Task: estimate the rev-vdW-DF2 result for CH2CH2I adsorbed on the Ir(111) surface precovered with 7.8 × 10^14 Cl atoms/cm² (1.03 nm² surface supercell) (remark: the search may have missed a lower arrangement of the layer).
Answer: net Bader charge on the adsorbate -0.03 e, work function change on adsorption 0.10 eV and highest harmonic wavenumber of the adsorbate 3124 cm-1

Q: What does rev-vdW-DF2 give for CCCHCCF on the Al/Cu-terminated (101) facet of the θ phase of CuAl2?
A: The net Bader charge on the adsorbate is -2.76 e, the work function change on adsorption (one adsorbate per 1.41 nm²) is 0.11 eV and the highest harmonic wavenumber of the adsorbate is 3038 cm-1.

Q: What does rev-vdW-DF2 give for SiH3SiH2 adsorbed on Si-terminated CoSi2(111) precovered with 1.8 PF3 per nm² (1.12 nm² cell) (remark: an adsorbed state may be short-lived)?
A: The net Bader charge on the adsorbate is -0.08 e, the work function change on adsorption is -0.34 eV and the highest harmonic wavenumber of the adsorbate is 2172 cm-1.

Q: What does rev-vdW-DF2 give for N2H4(ads) on Rh(111) with an initial EtCp coverage of 1.9 per nm² (1.57 nm² surface supercell)?
A: The net Bader charge on the adsorbate is 0.16 e, the work function change on adsorption is 0.00 eV and the highest harmonic wavenumber of the adsorbate is 3379 cm-1.